HSE run on ZrSe2 [#227] finished: magnetization M = 0.00 μ_B/atom
r2SCAN+rVV10 run on Li2CdAl4Te8 [#5] finished: magnetization M = 0.00 μ_B/atom